Computed values

## hydroxylated monoclinic ZrO2(-111) surface (4.5 bridging OH/nm²), W atom (bonded to 6 F, and to 2 O of the surface) of intact adsorbed WF6, coverage 0.75 per nm²
r2SCAN on r2SCAN+rVV10 geometries results
remark: a bond of the surface opens
Bader charge of W (ground state): 3.31 e

## clean W(110), surface W atom (bonded to H and 10 W, and to C and Al of the adsorbate; 0.1 Å above the adsorbate-free surface's top heavy atom) beside intact adsorbed AlEt3, coverage 0.88 per nm²
r2SCAN on r2SCAN+rVV10 geometries results
remark: at best metastable, as a reacted form is lower
Bader charge of W (ground state): 0.02 e
Bader charge of W (with the core hole, counting its charge): -0.61 e